First-principles data

Compound; Space group; Case; Functional; Remark; Specific surface energy [J/m2]
tetragonal PtZr (111); P4/nmm, #129; -; r2SCAN; -; 1.6
hexagonal Ca23PtSb8B8O24 (10-11); P-6m2, #187; -; r2SCAN; perhaps lowered by a distortion; 0.9
orthorhombic RbAsN2 (010); Cmce, #64; -; r2SCAN; -; 0.2
orthorhombic zirconium nickel tin (100); Pnma, #62; -; r2SCAN; perhaps lowered by a distortion; 1.6
monoclinic LiGdAg3Ir3S8O32 (001); C2, #5; -; r2SCAN; -; 0.3
tetragonal CuGeSbTe (001); P-421m, #113; -; r2SCAN+rVV10; -; 0.5
rhombohedral Ge4SiSb3 (0001); R3m, #160; -; optB86b-vdW; -; 0.2
orthorhombic PtZrGe (100); Pnma, #62; -; r2SCAN; -; 2.1
tetragonal InHo2Ge2 (310); P4/mbm, #127; -; r2SCAN; -; 0.9
rhombohedral AlCo3O6 (01-12); R3, #146; spin polarization neglected; r2SCAN; -; 1.9
Ti2RuIr2GeSi; Cc; (11-2) surface; r2SCAN; may be polar; 2.4
tetragonal Cu4SiP11 (113); P-4, #81; -; r2SCAN; -; 0.8
Ag3F4; R-3m; (11-26) surface; r2SCAN+rVV10; -; 0.5
hexagonal Nb3ScS6 (0001); P6322, #182; -; r2SCAN; -; 1.0
trigonal InAu2Te6 (3-1-21); P-31m, #162; -; r2SCAN; -; 0.2
NaSr6O6F; P1; (-112) surface; PBEsol; -; 0.5
D022 titanium trialuminide (112); -; -; r2SCAN; -; 1.6
monoclinic NiLa4S3 (10-1); P2/c, #13; spin polarization neglected; r2SCAN; -; 0.7
CaPd2As2; Pccn; (130) surface; r2SCAN; perhaps lowered by a distortion; 0.6
rhombohedral XeF8Te (10-10); R-3, #148; -; r2SCAN+rVV10; perhaps lowered by a distortion; 0.1
tetragonal Ta6Sr4Cs7O20 (001); I4/mmm, #139; -; r2SCAN+rVV10; -; 0.1
orthorhombic GaNaSe2 (011); Pna21, #33; -; r2SCAN+rVV10; -; 0.5
trigonal SnZr4B2N2 (10-10); P3m1, #156; -; r2SCAN; -; 2.1
tetragonal ZnPt2 (105); I4/mmm, #139; -; r2SCAN; -; 1.7